First-principles data

## TiTc(100) on top of ZnIn2Te4(100)
r2SCAN+rVV10 results
remark: this method failed a lab check: work of separation
work of separation: 2.46 J/m²

## SnO2(110) on top of AlO2H(100)
r2SCAN+rVV10 results
work of separation: 0.93 J/m²
shortest distance across: 1.49 Å
interface dipole: 1.35 eV

## ZnSTe (Te content 56.25%)/Al0.875Ga0.125P0.5625Sb0.4375 heterojunction, (110) orientation, at the in-plane lattice constant of InP
HSE06 + spin-orbit coupling results
hole barrier from the first layer into the second: -0.427 eV
calculated first layer's gap: 1.800 eV
calculated second layer's gap: 1.373 eV

## Ga2AsP(112) [zincblende (110)]/CuInS2(110) junction, lattice match 2
r2SCAN+rVV10 results
remark: not checked against measurements
valence offset (film less substrate): -0.08 eV
conduction offset (film less substrate): 0.96 eV